Computed values

We ran PET-MAD-S 1.6 (machine-learned potential) on AuGaS2 (I-42d, no. 122) (remark: without LO-TO splitting) and found that its maximum zone-center phonon frequency (no LO-TO splitting) is 353 cm⁻¹.
We ran PBEsol+SOC on Zr2VSi2Ge (Cmmm, no. 65) and found that its D(E) averaged from about 0.2 eV below to about 0.2 eV above EF is 0.775 states/eV per atom, its maximum spin magnetic moment on a single atom is 0.635 μ_B and its largest orbital moment magnitude on any atom is 0.007 μ_B.
When BaPd (R-3m, no. 166) is calculated with PBEsol, the average volume per atom is 37 A^3/atom.
When MgCdZnS3 (R3m, no. 160) (-2% uniaxial strain along [11-20]) is calculated with r2SCAN, the low-frequency dielectric constant is 8.
When Ga2Te2Se (Cm, no. 8) is calculated with rVV10 (remark: doubtful: the cell and its end members may not have kept one structure), the mixing enthalpy with respect to C2/m Ga2Se3 and C2/m Ga2Te3 is 20.04 meV/atom.
We ran PET-OMat-S (machine-learned potential) on MoPt2 (Immm) (+0.8% biaxial strain in the (100) plane) and found that its E_strain is 2.908 meV/atom and its mean in-plane normal stress in the tension-positive convention is 3.774 GPa.
When Zn3S2Se (R3m, no. 160) (+3% biaxial strain in the (0001) plane) is calculated with optPBE-vdW, the E_strain is 14.40 meV/atom and the mean in-plane normal stress in the tension-positive convention is 3.513 GPa.
We ran r2SCAN on BeMg3S2Te2 (R3m, no. 160) and found that its theoretical min. direct gap is 2.132 eV.
We ran MS2 on Ta7In (Fm-3m, no. 225) (remark: doubtful: the average over energy may be far from the value at the Fermi level itself, and can even change the other way) and found that its D(E) averaged from about 0.2 eV below to about 0.2 eV above EF is 1.173 states/eV per atom.
We ran HISS+SOC on Ga6AlAsSb6 (Imm2) and found that its theoretical band gap Eg is 1.1 eV.
When Cs2Ga2As2O (C2/m, no. 12) (+2.25% shear strain between [100] and [010]) is calculated with HSE06, the minimum optical phonon frequency ω_min at the Γ point (imaginary modes negative) is 46.29 cm⁻¹.
We ran HSE06+BSE on AlSbO4 (P2_1, no. 4) and found that its EB of the lowest-lying direct exciton is 1.916 eV, its photon energy of the first optically allowed exciton resonance is 3.747 eV and its BSE refractive index at 589 nm is 1.656.